Al2ILa2 [P63/mmc], V_I^{0}, 30-atom cell, chemical potentials of the pure elements
functional: SevenNet-l3i5 (machine-learned potential)
defect formation energy: 2.9 eV

Al2Mg [Fd-3m], V_Mg^{0}, Mg-rich environment, 48 atoms per supercell
functional: MACE-MPA-0 (machine-learned potential)
defect formation energy: 1.0 eV

SSeW, S_W^{0} in a sheet, 36-atom cell, chemical potentials of the pure elements
functional: MACE-MPA-0+D3(BJ) (machine-learned potential)
defect formation energy: 3.8 eV

AlIn2Sb3 [I-4m2], Sb_In^{0}, 30-atom cell, chemical potentials of the pure elements
functional: DFT (PBEsol)
defect formation energy: 1.4 eV